crystal & case & theory & remark & initial-state contribution to the Zn 1s binding energy shift from the average over Zn atoms in the defect-free film [eV] & initial-state chemical shift of the Zn 1s XPS binding energy from the same atom's defect-free value [eV] \\
\hline
Ga-Zn-O in the amorphous phase (Ga:Zn at. ratio 1:1) & Zn atom (neighbours O at 1.91, 1.92, 1.99 and 2.13 Å; nearest metal Zn at 2.77 Å; 3.87 Å from the defect) at an O vacancy (charge +2; the missing O was bonded to 3 Ga; nearest metals Ga at 1.8 Å, Ga at 2.2 Å, Ga at 2.5 Å, Zn at 2.9 Å and Zn at 3.8 Å) & r2SCAN meta-GGA & not checked against measurements; a learned potential made the glass; includes a lasting rearrangement of the glass; without the cell's charged background, about 0.2 eV higher per unit of positive charge; with the core hole its sign may differ & 0.31 & 0.42 \\
Ga-Zn-O in the amorphous phase (Ga:Zn at. ratio 1:5) & Zn atom (bonded to 4 O; 3.39 Å from the defect) at an O vacancy (charge +2; the missing O was bonded to 4 Zn; nearest metals Zn at 2.1 Å, Zn at 2.4 Å, Zn at 2.5 Å, Zn at 2.5 Å and Zn at 3.0 Å) & r2SCAN meta-GGA & not checked against measurements; a learned potential made the glass; without the cell's charged background, about 0.2 eV higher per unit of positive charge; with the core hole its sign may differ & 0.10 & 0.04 \\
In-Zn-O in the amorphous phase (In:Zn at. ratio 1:3) & Zn atom (bonded to 4 O; 3.08 Å from the defect) at an O vacancy holding one H (charge -1; as H on metal; the missing O was bonded to 1 In and 3 Zn; nearest metals Zn at 1.9 Å, Zn at 2.1 Å, Zn at 2.1 Å, In at 2.2 Å and Zn at 3.1 Å) & r2SCAN meta-GGA & not checked against measurements; a learned potential made the glass; it may ionize in a larger cell; metals trap two of the electrons, and in HSE06 such forms are almost never as stable as charge +1; without the cell's charged background, about 0.2 eV higher per unit of positive charge; with the core hole its sign may differ & 0.39 & -0.03 \\
amorphous indium gallium zinc oxide with an atomic ratio of In:Ga:Zn = 2:1:3 & Zn atom (bonded to 4 O; 3.38 Å from the defect) at an O vacancy (charge +2; the missing O was bonded to 1 Ga and 3 Zn; nearest metals Zn at 2.3 Å, Zn at 2.4 Å, Zn at 2.6 Å, Ga at 3.0 Å and Zn at 3.4 Å) & r2SCAN meta-GGA & not checked against measurements; a learned potential made the glass; without the cell's charged background, about 0.2 eV higher per unit of positive charge; with the core hole its sign may differ & -0.28 & -0.05 \\
amorphous Ga-Zn oxide (Ga:Zn = 1:2) & Zn atom (bonded to 4 O; 3.88 Å from the defect) at an O vacancy holding one H (charge -1; as H on metal; the missing O was bonded to 1 Ga and 3 Zn; nearest metals Zn at 1.8 Å, Zn at 1.9 Å, Ga at 2.3 Å, Zn at 2.4 Å and Zn at 3.3 Å) & r2SCAN meta-GGA & not checked against measurements; a learned potential made the glass; metals trap two of the electrons, and in HSE06 such forms are almost never as stable as charge +1; includes a lasting rearrangement of the glass; without the cell's charged background, about 0.2 eV higher per unit of positive charge; with the core hole its sign may differ & -0.10 & 0.00 \\
In-Zn-O in the amorphous phase (In:Zn at. ratio 1:2) & Zn atom (bonded to 4 O; 2.63 Å from the defect) at an O vacancy holding two H (charge +2; as one H on metal and a hydroxyl; the missing O was bonded to 1 In and 3 Zn; nearest metals Zn at 1.9 Å, Zn at 2.0 Å, In at 2.2 Å, Zn at 2.2 Å and Zn at 2.8 Å) & r2SCAN meta-GGA & not checked against measurements; a learned potential made the glass; without the cell's charged background, about 0.2 eV higher per unit of positive charge; with the core hole its sign may differ & 0.01 & 0.01 \\
In-Zn-O in the amorphous phase (In:Zn at. ratio 2:1) & Zn atom (bonded to 5 O; 3.46 Å from the defect) at interstitial H (charge -1; as H on metal; nearest metals In at 1.8 Å, Zn at 2.2 Å, Zn at 2.5 Å, In at 2.7 Å and In at 3.0 Å) & r2SCAN meta-GGA & not checked against measurements; a learned potential made the glass; usually not the lowest form at this charge; includes a lasting rearrangement of the glass; without the cell's charged background, about 0.2 eV higher per unit of positive charge; with the core hole its sign may differ & -0.21 & -0.02 \\
In-Zn-O in the amorphous phase (In:Zn at. ratio 1:1) & Zn atom (neighbours O at 1.92, 1.96 and 1.97 Å; H at 1.73 Å; nearest metal Zn at 2.86 Å; 1.73 Å from the defect) at interstitial H (charge -1; as H on metal; nearest metals Zn at 1.7 Å, In at 1.9 Å, Zn at 2.9 Å, Zn at 3.3 Å and Zn at 3.4 Å) & r2SCAN meta-GGA & not checked against measurements; a learned potential made the glass; usually not the lowest form at this charge; includes a lasting rearrangement of the glass; without the cell's charged background, about 0.2 eV higher per unit of positive charge; with the core hole its sign may differ & 0.50 & 0.73 \\
amorphous In-Ga-Zn oxide (In:Ga:Zn = 1:1:2) & Zn atom (bonded to 4 O; 3.79 Å from the defect) at an O vacancy (charge +2; the missing O was bonded to 2 In and 2 Zn; nearest metals Zn at 2.3 Å, In at 2.3 Å, In at 2.4 Å, Zn at 2.9 Å and Zn at 3.2 Å) & r2SCAN meta-GGA & not checked against measurements; a learned potential made the glass; includes a lasting rearrangement of the glass; without the cell's charged background, about 0.2 eV higher per unit of positive charge; with the core hole its sign may differ & 0.15 & 0.28 \\
In-Zn-O in the amorphous phase (In:Zn at. ratio 1:5) & Zn atom (bonded to 4 O; 3.98 Å from the defect) at interstitial H (charge +1; as a hydroxyl; nearest metals Zn at 2.4 Å, Zn at 2.4 Å, Zn at 2.6 Å, Zn at 2.6 Å and In at 2.7 Å) & r2SCAN meta-GGA & not checked against measurements; a learned potential made the glass; without the cell's charged background, about 0.2 eV higher per unit of positive charge; with the core hole its sign may differ & 0.07 & 0.01 \\
amorphous indium gallium zinc oxide with an atomic ratio of In:Ga:Zn = 1:3:6 & Zn atom (bonded to 4 O; 3.39 Å from the defect) (the lower in shift of 2 such) at an O vacancy holding one H (charge -1; as H on metal; the missing O was bonded to 1 Ga and 2 Zn; nearest metals Ga at 1.8 Å, Zn at 1.9 Å, Zn at 2.5 Å, Ga at 2.9 Å and Zn at 3.4 Å) & r2SCAN meta-GGA & not checked against measurements; a learned potential made the glass; it may ionize in a larger cell; metals trap two of the electrons, and in HSE06 such forms are almost never as stable as charge +1; without the cell's charged background, about 0.2 eV higher per unit of positive charge; with the core hole its sign may differ & -0.06 & 0.19 \\
amorphous indium gallium zinc oxide with an atomic ratio of In:Ga:Zn = 1:4:1 & Zn atom (bonded to 3 O and 1 H; to 4 O without the defect; 1.73 Å from the defect) at an O vacancy holding two H (charge 0; as two H on metals; the missing O was bonded to 1 In, 1 Ga and 2 Zn; nearest metals Zn at 1.9 Å, Zn at 2.0 Å, In at 2.2 Å, Ga at 2.3 Å and Ga at 3.6 Å) & r2SCAN meta-GGA & not checked against measurements; a learned potential made the glass; includes a lasting rearrangement of the glass; with the core hole its sign may differ & 0.72 & 0.74 \\